Crystal & Space group & System & Method & Remark & Result \\
\hline
reaction MoHCp(CO)3* → MoH(cyclo[CCHCHCHCH])(CO)3* + H* on Mo(110) & - & - & harmonic transition-state theory on optB88-vdW//rev-vdW-DF2 & the same calculation in rev-vdW-DF2 missed its lab check on barriers; an adsorbate's ring lies on the surface, and has nearly left its metal; a much lower path may exist; it probably has a faster way to split & log10 of the reverse rate constant in s⁻¹ at 300 °C, per site at unit coverages -2.8 \\
beta-Ga2O3 & C2/m & Be-In pair (Be_Ga–In_Ga), charge +1, spin 1, on the Ga site with 4 O at a mean 1.84 Å and the Ga site with 6 O at a mean 2.00 Å, about C1 symmetry, nucleus: O with 1 Be at 1.76 Å, 1 Ga at 2.16 Å and 1 In at 2.26 Å, with the most spin & PBEsol on HSE06 geometries & - & isotropic ¹⁷O HFCC -13.3 MHz; anisotropic ¹⁷O hyperfine coupling constant b (A∥ = a + 2b) -40.4 MHz; ¹⁷O quadrupolar coupling constant C_Q -6.68 MHz; Voronoi spin population of the atom 0.656 electrons \\
zincblende Zn0.67Mg0.33O with 12.5% Sc and 6.25% charge-compensating vacancies on the cation sublattice & - & stress-free, Zn23Mg16Sc6O48 SQS supercell, one configuration & r2SCAN+rVV10 & the same calculation in HSE06 missed its lab check & computed band gap (counting any defect levels) 2.07 eV \\
non-crystalline In–Ga–Zn oxide with [In]:[Ga]:[Zn] = 1:1:2 & - & Zn atom (bonded to 4 O; 3.72 Å from the defect) at interstitial H (charge +1; as a hydroxyl; nearest metals Ga at 2.4 Å, Zn at 2.5 Å, Ga at 2.7 Å, Zn at 2.8 Å and In at 2.9 Å) & r2SCAN & not checked against measurements; a learned potential made the glass; without the cell's charged background, about 0.2 eV higher per unit of positive charge; with the core hole its sign may differ & ΔE_B(Zn 1s, initial state) with respect to the pristine-film Zn average 0.14 eV; initial-state Zn 1s core-level shift (CLS) from the same atom's binding energy in the pristine structure 0.19 eV \\
β-Si3N4(0001) with NH2 and NH coverages of 6.0 and 6.0 nm⁻² & - & etch step (*N)2(*NH)Si(OH) + HF(g) + H2O(g) → (*N)2SiF(OH)···*NH2 + H2O(g) (HF adding across the Si-N back bond (to *NH), with H2O as the proton's relay), 1.50 nm² surface cell & HSE06-D3(BJ)//r2SCAN+rVV10 with a CCSD(T) cluster correction & r2SCAN+rVV10 missed its lab check on barriers; a better way to the gas may need less; a proton is already shared or passed in the adsorbed state & maximum energy increase from any state to any later state along the reaction path, counting desorption 1.87 eV \\
Ni interstitial in a-TiSi2O6 & - & net charge 0, mean of per-cell minimum-energy sites & r2SCAN & this method missed its lab check; a learned potential made the glass; an electronic state is unsure & shortest interatomic distance from Ni 1.77 Å \\
GaN(10-10) with one OH on each top Ga and one H on each top N, after adsorption of 6.1 HCl per nm² & - & removal of one surface atom as GaCl3(g), 0.99 nm² surface cell & HSE06//r2SCAN+rVV10 & not checked against measurements; a rebuilt layer, which a real surface needn't reach; an upper bound & ΔE_removal at the most favorable site found, with any ligands drawn from the surface 1.09 eV \\
reaction Rh(acac)(cod)* + O* → Rh(CH3C(O)CHC(CH2)O)(cod)* + OH* on Rh(111) precovered with 7.6 O per nm² & - & 1.57 nm² cell, acac: acetylacetonate, cod: 1,5-cyclooctadiene & RPBE//rev-vdW-DF2 & the layer rearranges into a higher form than its reference, and a lower one may exist; the layer has a lower arrangement that the search missed; the search may have missed a lower arrangement of the layer & E_act vs. separately adsorbed reactants 1.81 eV \\
HfO2 & - & Hf recoil, monoclinic baddeleyite, a < b < c, β = 99°, bonded to 7 O, 192-atom supercell at 0 K, recoil along [-1 -0.09 0.02], 47° from pointing at a bonded neighbour, impact parameter 0.8 Å to the O atom 3.5 Å ahead, single trajectory at 51.4 eV recoil energy & r2SCAN molecular dynamics & - & potential energy relative to the perfect crystal at 8.85 fs 4.30 eV; potential energy relative to the perfect crystal at 13.48 fs 7.51 eV; potential energy relative to the perfect crystal at 18.3 fs 9.43 eV; potential energy relative to the perfect crystal at 28.62 fs 16.36 eV; potential energy relative to the perfect crystal at 40.91 fs 17.03 eV; potential energy relative to the perfect crystal at 62.33 fs 27.50 eV \\
α-AlF3(01-12) plus one AlF3 unit & - & ligand transfer F* + TiCl4 → Cl* + TiFCl3, which hands Cl to the added Al atom (originally bonded to 5 F; already with 1 Cl in place of as many F), 1.92 nm² surface cell & transition-state theory on ωB97M-V//r2SCAN+rVV10 & r2SCAN+rVV10 missed its lab check on barriers; a higher saddle may lie on the way; a lower path may exist; the barrier may be largely the molecule's release from another site; the products lie above the transition state & log10 of the reaction rate per free site (s⁻¹) from the gas at 1 Torr and 350 °C 0.8; log10 k (k in s⁻¹) at 150 °C, starting from the adsorbed state -5.6; log10 k (k in s⁻¹) at 250 °C, starting from the adsorbed state -1.6; log10 k (k in s⁻¹) at 350 °C, starting from the adsorbed state 1.1 \\
4H-SiC & P63mc & In on Si's site, 4H polytype, hexagonal (h) Si site, charge -1 & HSE06 (partly with r2SCAN force constants) + T-matrix & not checked against measurements; the defect's scattering is probably a little low; a charged defect's resonance can depend on the cell's size; from a small supercell, whose images affect the defect strongly & minimum resonant phonon-scattering frequency, sharp or broad, from the phase shifts δ(ω) 4.5 THz \\
solid Mg(C6H8B)2 (C6H8B has SMILES CB1C=C[CH-]C=C1) & - & molecular crystal, space group P21/c, 2 formula units per primitive cell & r2SCAN+rVV10//rev-vdW-DF2 & the same calculation in rev-vdW-DF2 missed its lab check on differences between like compounds; melting and decomposition are ignored; a very soft mode may overstate the entropy and pressure & log10 of the vapor pressure in Pa at 25 °C -0.1; log10 of the vapor pressure in Pa at 75 °C 2.2; log10 of the vapor pressure in Pa at 125 °C 4.0; sublimation temperature T_sub at a vapour pressure of 1 mmHg 346 K \\
TiC & Fm-3m & In on C's site & PBEsol on r2SCAN geometries & not checked against measurements & heat of solution of indium (references: bulk In, diamond-phase carbon) 5.98 eV \\
AlN2Ti & I4_1/amd & Ar diffusing interstitially, host N pushed off its site and replaced by Ar in the relaxed initial state & r2SCAN+rVV10 on rescaled r2SCAN geometries & not checked against measurements; the small cell strains the interstitial, raising its energy; the small cell strains the saddle, raising its energy; by separate channels that join only at a higher energy & diffusion barrier in the (001) plane without zero-point correction 2.42 eV; E_m in the (001) plane (incl. r2SCAN ZPE) 2.41 eV \\
slab model of the orthorhombic Pca21 Hf0.5Zr0.5O2 (011) surface (free-standing, 8 cation layers) & - & polar c axis, layer-by-layer Hf/Zr ordering, 1 adsorbed H2O per face per 37 Å² surface unit cell & r2SCAN+rVV10 & not checked against measurements; the bare film is only metastable; it may have no barrier to the lower form; sensitive to the arrangement of H; only metastable & ΔIP vs. bare film (bulk VBM reference, mean of both surfaces) 0.70 eV \\
hexagonal La2O3 & P-3m1 & F-Hf pair (F_O–Hf_La), lowest-energy configuration for each charge state & DD-r2SCAN & the supercell may bias an open shell's anisotropy; unreliable, as a carrier is only weakly bound; not checked against measurements & min eig(P_ij), elastic dipole tensor, q = +1, E_F − E_VBM = 0 (positive for expansion) -6.6 eV; intermediate principal value of the elastic dipole tensor (positive = expansive) for charge state +1, Fermi level at the VBM -1.2 eV; highest elastic dipole principal value for the defect with charge +1, Fermi level at the top of the valence band (expansion positive) -0.3 eV \\
Zr diffusion along the Σ5 (310)[001] symmetric tilt grain boundary in fcc Cu & - & - & PBEsol & the same calculation in r2SCAN missed its lab check & Q along [1-30] (formation + migration) 2.33 eV \\
zinc-blende ZnS(110) with one H2S per top-layer Zn, one third dissociated into SH and H & - & etch step *Zn + *SH + HCl(g) + H2O(g) → *Zn-Cl + H2O(g) + H2S(g) (HCl turning SH into H2S, with H2O as the proton's relay), 1.22 nm² surface cell & r2SCAN+rVV10 & not checked against measurements; the reference surface relaxed to a lower form & joint adsorption energy of both molecules prior to reaction, with negative values for bound states -0.78 eV; net reaction energy including product desorption, relative to the separated reactants -0.38 eV; ΔE_rxn (separated reactants → separated products, most favourable site found) -0.39 eV; reaction energy before product desorption, relative to the separated reactants -0.37 eV \\
one S atom on free-standing monolayer 1H-MoS2 with O in place of one S of the upper face & - & - & r2SCAN+rVV10 & bonds of the sheet break open; the guest pulls one of the sheet's atoms from its place; the atom probably desorbs more easily than it passes; changing places with one of the sheet's atoms may be far easier & zero-point correction to the barrier to pass through the sheet from where it lands (from above) 0.02 eV \\
amorphous In-Ga-Zn oxide (In:Ga:Zn = 3:2:1) & - & O atom (bonded to 1 Ga and 2 Zn; 3.23 Å from the defect) at an O vacancy holding one H (charge -1; as H on metal; the missing O was bonded to 1 In, 1 Ga and 2 Zn; nearest metals Ga at 1.8 Å, Zn at 2.1 Å, In at 2.4 Å, Zn at 2.7 Å and Ga at 3.2 Å) & r2SCAN & not checked against measurements; a learned potential made the glass; it may ionize in a larger cell; metals trap two of the electrons, and in HSE06 such forms are almost never as stable as charge +1; without the cell's charged background, about 0.2 eV higher per unit of positive charge; with the core hole its sign may differ & ΔE_B(O 1s, initial state) with respect to the pristine-film O average -0.29 eV; initial-state O 1s core-level shift (CLS) from the same atom's binding energy in the pristine structure -0.30 eV \\
gaseous As(OMe) & - & name: methoxoarsenic & G0W0@ωB97X-D3(BJ)//ωB97X-D3(BJ) & not checked against measurements & binding energy of the occupied level numbered 1 from the HOMO, degenerate sets counted once 8.4 eV; binding energy of the occupied level numbered 2 from the HOMO, degenerate sets counted once 8.9 eV; binding energy of the occupied level numbered 3 from the HOMO, degenerate sets counted once 11.1 eV; binding energy of the occupied level numbered 4 from the HOMO, degenerate sets counted once 11.5 eV; binding energy of the occupied level numbered 5 from the HOMO, degenerate sets counted once 12.0 eV; binding energy of the occupied level numbered 6 from the HOMO, degenerate sets counted once 14.1 eV \\
single Hf atom adsorbed on monolayer 1T-ZrS2 & - & - & transition-state theory on PBEsol & the same calculation in r2SCAN+rVV10 missed its lab check on barriers; the prefactor is assumed, and may be tenfold off & single-path hopping rate in the most favourable direction at 25 °C 0.00013 s⁻¹; single-path hopping rate in the most favourable direction at 100 °C 0.36 s⁻¹; single-path hopping rate in the most favourable direction at 250 °C 3400 s⁻¹; single-path hopping rate in the most favourable direction at 400 °C 570000 s⁻¹ \\
clean (0001) surface of cobalt & - & C atom (bonded to 2 H and C, and to 2 Co of the surface) of intact adsorbed AlEt3, θ = 1.19 nm⁻² & PBEsol ΔSCF on r2SCAN+rVV10 geometries & not checked against measurements; partly dissociated, with a bond stretched by over 18%; at best metastable, as a reacted form is lower & core-level C 1s binding-energy shift (relative to C bonded to 2 H, C and Al in gaseous AlEt3, after adding the adsorbate-free surface's work function) -0.10 eV \\
α-cristobalite SiO2(101) with 4.9 single silanols per nm² & - & band of the Si-O stretch of OH bonded to Si and Zr (one mode per cell) at the reacting site after the step O-SiMe3* + ZrCl4 → O-ZrCl3* + SiMe3Cl (earlier: SiMe3(NMe2) binds at O-H and loses NMe2 as HNMe2), 1.6 nm² cell & PBEsol & such values missed their lab check in r2SCAN+rVV10; the product may have lower forms; less sure, as it couples to atoms that were held & harm. freq. 813 cm⁻¹ \\
amorphous InGaO_x (In/Ga = 1/5) & - & Ga atom (with a share of the trapped electrons; neighbours O at 1.96, 2.00 and 2.15 Å; nearest metal In at 2.96 Å; 3.25 Å from the defect) at an O vacancy holding one H (charge -1; as H on metal; the missing O was bonded to 3 Ga; nearest metals Ga at 2.0 Å, Ga at 2.2 Å, Ga at 2.2 Å, Ga at 3.4 Å and In at 3.5 Å) & r2SCAN & such values missed their lab check; a learned potential made the glass; it may ionize in a larger cell; metals trap two of the electrons, and in HSE06 such forms are almost never as stable as charge +1 & ⁷¹Ga C_Q -25.3 MHz; EFG asymmetry parameter η 0.81 \\
an extra O atom in amorphous Ta50Si20N30 & - & in one cell, at the highest saddle of the easiest endless path, with nearby atoms Si 1.75, Ta 2.05, Ta 2.19, Ta 2.21 Å away, without zero-point energy & r2SCAN & not checked against measurements; a most stable site has a host atom moved to another place, and a lower one may have been missed; for H in metallic glasses such barriers are mostly above the measured ones; a learned potential made the glass & diffusion barrier 2.74 eV \\
YAG (Al5O12Y3) & Ia-3d & Ni interstitial (Ni_i) & DD-RSH-CAM & - & nearest-neighbour distance d_NN of Ni (neighbour: O), charge +4 1.88 Å; nearest-neighbour distance d_NN of Ni (neighbour: O), charge +3 1.88 Å; nearest-neighbour distance d_NN of Ni (neighbour: O), charge +2 1.87 Å; nearest-neighbour distance d_NN of Ni (neighbour: O), charge +1 1.88 Å; nearest-neighbour distance d_NN of Ni (neighbour: O), charge 0 1.77 Å \\
H-capped Si0.5Ge0.5(100)-(2×1) surface (one H per dimer atom) in which 4.9 H per nm² have been exchanged for F & - & recoil ejection of F from the surface, kick along the outward normal to the F atom, which has 1 F-Si bond to the surface and is outermost, 1.22 nm² cell at 0 K, one trajectory after a recoil of 5.167 eV, the departing fragment being the kicked atoms with any ligands that hung on them, less any that have broken away & r2SCAN molecular dynamics & may be off, as the trajectory didn't conserve energy well & normal kinetic energy of the departing fragment at 7.72 fs 3.97 eV; normal kinetic energy of the departing fragment at 16.59 fs 2.02 eV; normal kinetic energy of the departing fragment at 48.09 fs 0.31 eV; normal kinetic energy of the departing fragment at 67.59 fs 0.16 eV; normal kinetic energy of the departing fragment at 193.59 fs 0.00 eV \\
Si40O70 model of amorphous SiOₓ with x = 1.75 & - & reaction Si-O + HCl → Si-Cl + H-O of one molecule with one Si-O bond, transition state for attack on a representative 1.62 Å Si–O bond, attacked Si coordinated by 4 O, leaving O by 2 Si at 127° to that bond & r2SCAN+rVV10 & the glass is a bond-switching model & distance between the attacked Si and the leaving O 1.82 Å; distance of the molecule's chlorine atom from the attacked silicon atom 2.46 Å; Cl(molecule)–H(transferred) distance 1.81 Å; leaving O–transferred H separation 1.03 Å \\
amorphous InZnO_x (In/Zn = 1/1) & - & In atom (bonded to 4 O and 2 H; to 6 O without the defect; 1.86 Å from the defect) at an O vacancy holding two H (charge 0; as two H on metals; the missing O was bonded to 3 In and 1 Zn; nearest metals Zn at 1.9 Å, In at 2.1 Å, In at 2.2 Å, In at 2.8 Å and In at 3.0 Å) & LAK on r2SCAN geometries & such values missed their lab check, which had only other elements; a learned potential made the glass & quadrupole coupling constant C_Q of ¹¹⁵In 222 MHz \\
clean (111) surface of platinum & - & N atom (in C6H18N3Si; bonded to 2 C and Si, and to Pt of the surface; one of 2 alike) of reacted SiH(NMe2)3 (split into C6H18N3Si (on Pt) and H (on Pt)), θ = 0.94 nm⁻² & RPBE ΔSCF on r2SCAN+rVV10 geometries & its lab check passed, but had no case like this; other products may be lower & binding energy of the N 1s photoemission line (zero at the Fermi level, calibrated using one measured line) 399.00 eV \\
non-crystalline In–Ga–Zn oxide with [In]:[Ga]:[Zn] = 2:3:1 & - & O atom (bonded to 1 In and 2 Ga; 3.55 Å from the defect) at interstitial H (charge -1; as a hydroxyl; nearest metals Ga at 2.3 Å, Ga at 2.4 Å, In at 2.7 Å, In at 2.8 Å and In at 3.0 Å) & HSE06 on r2SCAN geometries & such values missed their lab check; a learned potential made the glass; metals trap two of the electrons, and in HSE06 such forms are almost never as stable as charge +1; includes a lasting rearrangement of the glass & ¹⁷O NMR quadrupolar coupling parameter C_Q 4.32 MHz \\